| formula | symmetry | method | remark | calculated electronic band gap [eV] |
|---|---|---|---|---|
| C19H14N2O4 | P-1 | HSE06 hybrid DFT | - | 2.16 |
| RbAgIrF6 | C2 | r2SCAN meta-GGA | - | 0.54 |
| rhombohedral Zn$_{3}$BaK$_{2}$F$_{12}$ | R$\bar{3}$m, no. 166 | HSE06 hybrid DFT | - | 0.00 |
| LaMgAg4In2 | R-3m | r2SCAN meta-GGA | - | 0.00 |
| monoclinic Tb$_{2}$PmK$_{3}$Te$_{6}$ | C2/m, no. 12 | HSE06 hybrid DFT | 4f levels left out | 1.88 |
| cubic Cs$_{2}$CuCmCl$_{6}$ | Fm$\bar{3}$m, no. 225 | HSE06 hybrid DFT | - | 4.23 |
| orthorhombic ScCuFrF$_{6}$ | Imma, no. 74 | r2SCAN meta-GGA | - | 1.15 |
| monoclinic UPa$_{2}$Cs$_{2}$Se$_{6}$ | C2/m, no. 12 | HSE06 hybrid DFT | - | 0.00 |
| orthorhombic ZnTi$_{3}$B$_{4}$ | Pmmm, no. 47 | r2SCAN meta-GGA | - | 0.00 |
| Na$_{2}$Pd$_{2}$PaS$_{4}$ | C2/m | r2SCAN meta-GGA | - | 0.00 |
| rhombohedral NpPt$_{3}$Rb$_{2}$O$_{12}$ | R$\bar{3}$m, no. 166 | HSE06 hybrid DFT | - | 0.00 |
| tetragonal BiLaCaSrO$_{6}$ | P$\bar{4}$n2, no. 118 | HSE06 hybrid DFT | - | 4.07 |
| CoMoSeO6 | P21212 | r²SCAN+U+rVV10 | - | 2.97 |
| orthorhombic CeBaS$_{3}$ | Pnma, no. 62 | HSE06 hybrid DFT | - | 2.16 |
| Ca3Ni2Cu2Sb4 | P-3m1 | HSE06 hybrid DFT | - | 0.00 |
| tetragonal IrBa$_{2}$NSe | P4/mmm, no. 123 | HSE06 hybrid DFT | - | 0.00 |